Simulation summary

Task: estimate the r2SCAN result for cubic TaNbCr4 (F-43m).
Answer: reflectance (λ = 450 nm) 65 %, reflectance (λ = 550 nm) 65 %, reflectance (λ = 633 nm) 65 % and reflectance (λ = 650 nm) 64 %

Task: estimate the r2SCAN result for monoclinic Hf2Mn2Si2C (C2/m).
Answer: magnitude of the Mn spin magnetic moment with spin-orbit coupling 1.61 μB